Within DFT-PBEsol, AgAlO2 (space group P63/mmc) (+1.5% biaxial strain in the (0001) plane) is found to have a CBM effective mass of 0.50 mₑ. Within PBE+D3(BJ), α-GaPO4 (space group P3121) is found to have a CBM effective mass of 0.52 mₑ. Within DFT-PBEsol, monoclinic ordered Hf0.5Zr0.5Si2N4 (space group Pm, #6) is found to have a CBM effective mass of 0.75 mₑ. tetragonal ordered PbSr0.5Ca0.5Ti2O6 (space group I4/mmm, #139) was studied in PBE+U (remark: doubtful), where its CBM effective mass equals 0.66 mₑ. trigonal ordered Hg0.25Zn0.75Te (space group P3m1, #156) was studied in DFT (r2SCAN), where its CBM effective mass equals 0.08 mₑ. rhombohedral Cl2CuNa (space group R-3m, #166) was studied in r2SCAN+rVV10, where its CBM effective mass equals 0.35 mₑ. Within DFT-PBE, trigonal AsGa6P5 (space group P3m1, #156) is found to have a CBM effective mass of 0.18 mₑ. Sr2MgSn2O7 (space group P-421m) was studied in PBE+D3(BJ), where its CBM effective mass equals 0.40 mₑ. Within r2SCAN+D3(BJ)-ATM, rhombohedral ordered ZnS0.6Se0.4 (space group R3m, #160) (at 1 GPa) is found to have a CBM effective mass of 0.18 mₑ. titanium dioxide(B) was studied in GFN1-xTB (tight binding) (remark: doubtful), where its CBM effective mass equals 2.45 mₑ. When TiO2 (anatase, I41/amd) is measured, the electron mass is 1 m_e (approximate). orthorhombic AgCdO4V (space group Pnma, #62) (ε_[001] = -3.6%, uniaxial) was studied in DFT-PBE, where its CBM effective mass equals 0.95 mₑ. tetragonal ordered Sn0.5Si0.5O2 (space group I-4, #82) (using the GeSiO4 cell parameters) was studied in PW91, where its CBM effective mass equals 0.55 mₑ. trigonal GeHf3O8 (space group P312, #149) was studied in SCAN, where its CBM effective mass equals 0.68 mₑ. Within LAK, rhombohedral ordered Ga0.8Al0.2P (space group R3m, #160) is found to have a CBM effective mass of 0.35 mₑ. Within DFT-PBEsol, OsSb2 (space group Pnnm) (+2% uniaxial strain along [100]) (remark: doubtful: the gap is so narrow that the bands may be inverted) is found to have a CBM effective mass of 0.61 mₑ. monoclinic Al3Ga2InN6 (space group Cm, #8) (at 4 GPa) was studied in DFT (r2SCAN), where its CBM effective mass equals 0.24 mₑ. Within PBE+D3, monoclinic ordered Sn0.5Ge1.5SiN4 (space group Pm, #6) is found to have a CBM effective mass of 0.30 mₑ. Within revTPSS, orthorhombic zirconium germanate (ZrGeO4) (space group Pmmn, #59) is found to have a CBM effective mass of 0.28 mₑ. In2SiGeO7 (space group Cm) was studied in DFT (r2SCAN), where its CBM effective mass equals 0.32 mₑ. tetragonal NbO8ScSi2 (space group I-4m2, #119) (using the LuSi2NbO8 cell parameters) was studied in RPBE, where its CBM effective mass equals 2.17 mₑ. Within WC, Pb4Mg4S7Se (space group Cm) (+0.5% biaxial strain in the (100) plane) is found to have a CBM effective mass of 0.58 mₑ. orthorhombic IPPbSr (space group Pmm2, #25) was studied in GLLB-SC (remark: doubtful), where its CBM effective mass equals 0.88 mₑ. Ca2MgH4P2O10 (space group P-1) (-1% biaxial strain in the (001) plane) was studied in vdW-DF-C09, where its CBM effective mass equals 0.47 mₑ. Within PBEsol+U, Pb3SnTi2O9 (space group Cmmm) is found to have a CBM effective mass of 0.34 mₑ. Within rVV10, orthorhombic AsB2Ga2N3 (space group Pmm2, #25) is found to have a CBM effective mass of 0.35 mₑ. trigonal ordered SnS1.25Se0.75 (space group P3m1, #156) was studied in PBE+D3(BJ), where its CBM effective mass equals 0.32 mₑ. Within DFT-PBEsol, orthorhombic BaIO2Sc (space group Cmcm, #63) is found to have a CBM effective mass of 0.51 mₑ. Within DFT-PBEsol, orthorhombic ordered Ba0.5Sr0.5Zr0.5Ti0.5O3 (space group Pmm2, #25) (ε_[001] = -0.8%, uniaxial) (remark: doubtful: the result may have an error that comes from the set-up or the analysis) is found to have a CBM effective mass of 0.59 mₑ. MgSnSiO5 (space group Amm2) (+1.6% uniaxial strain along [001]) was studied in DFT-PBE, where its CBM effective mass equals 0.34 mₑ. monoclinic ordered Si0.5Ge2.5N4 (space group Pm, #6) ((001) in-plane biaxial strain of +0.8%) was studied in DFT-PBE, where its CBM effective mass equals 0.26 mₑ. Within DFT-PBE, LaLuAl2O6 (space group R32) is found to have a CBM effective mass of 1.67 mₑ. TaNbO5 (space group P21/m) (+3.38% shear strain between [010] and [100]) was studied in DFT-PBE, where its CBM effective mass equals 0.65 mₑ.